Simulation summary

According to HSE06, Bi6Mg3Te2Br8 [No. 2] has a calculated bandgap of 1.28 eV.
At the GGA-PBE level, double perovskite Cs2NaScBr6 [No. 225] shows an E_form of -1.79 eV atom⁻¹.
At the r²SCAN level, RhCuGe [Pnma] shows an atomic volume of 13.3 Å3/atom.
At the r²SCAN level, BaPd2AuSb [No. 129] shows a net magnetization of 0.00 Bohr magnetons per atom.
According to r²SCAN, FeRhAs [Pnma] has an atomic volume of 14.4 Å3/atom.
According to r²SCAN, VCrH4 [No. 141] has a calculated bandgap of 0.00 eV.
At the r²SCAN level, RbSiON [No. 45] shows an E_form of -1.80 eV atom⁻¹.
At the HSE06+D3 level, Li4NbSe2Cl3 [P-6m2] shows a calculated minimum direct band gap of 1.87 eV.
At the r²SCAN level, tetragonal double perovskite Sr2CoIrO6 shows an E_form of -1.96 eV atom⁻¹.
According to r²SCAN, Cu3FeF6 [P-31m] has a max. atomic moment of 3.94 μ_B, a saturation magnetic polarisation Js of 0.00 T and an energy by which FM order is favored over the best competing order of -13.3 meV per magnetic atom.
At the DD-r2SCANH with spin-orbit coupling level, chalcopyrite AgAlTe2 shows a calculated bandgap of 2.24 eV. In the lab, AgAlTe2 (I-42d) shows a band gap of 2.2 eV (chalcopyrite).
According to r²SCAN, GdAgTl6 [No. 225] has a density of 11.54 g/cm3, a formation energy ΔEcp relative to the most competing phases of 93 meV per atom, an E_coh of 2.48 eV atom⁻¹ and an electronic DOS g(EF) of 0.42 per eV per atom.